[PET-OMat-S (machine-learned potential)] Al8C4S3O in R3m, +0.5% biaxial strain in the (0001) plane: energy relative to the unstrained cell = 0.679 meV/atom, mean in-plane stress, positive in tension = 1.430 GPa